RPBE//r2SCAN+rVV10 gives the etch step (*O)3Zr(OH) + HF(g) → (*O)3ZrF + H2O(g) (HF replacing OH; Zr in place of the reacting Si atom) on low-cristobalite SiO$_{2}$(101) carrying 4.9 single silanol (≡Si–OH) sites per nm² (supercell cross-section 1.63 nm²) (remark: not checked against measurements; a lower adsorbed state, with the proton already passed, may exist) an initial-state adsorption energy E$_{ad}$ (negative for binding) of -0.51 eV.
r2SCAN+rVV10 gives the reaction AsH3(g) + H* → AsH2* + H2(g) (exchange with a surface group; the two bonds swap partners) at a surface Si atom at a step's edge on H-covered Si(001)-2×1 with unrebonded SB steps (4.73 nm² cell) (remark: not checked against measurements) a pre-reaction adsorption energy, negative when bound of -0.21 eV, an overall reaction energy, from separated reactants to separated products of -0.30 eV, an energy change from separated reactants to products still adsorbed on the surface of -0.32 eV and a desorption energy of the gaseous product of 0.02 eV.